Task: estimate the LAK on r²SCAN geometries result for an O atom (neighbours Ga at 1.87 Å (which has 5 O), In at 2.05 Å (5 O), In at 2.14 Å (6 O); 1.94 Å from the defect) at an O vacancy (charge +2; the missing O was bonded to 3 In; nearest metals In at 2.3 Å, In at 2.5 Å, In at 2.7 Å, In at 3.2 Å and Ga at 3.5 Å) in amorphous phase of InGaZnO<sub>4</sub> (270 K/ps quench) (remark: such values missed their lab check; a learned potential made the glass).
Answer: quadrupole coupling C_Q of ¹⁷O -4.58 MHz and field-gradient asymmetry η 0.69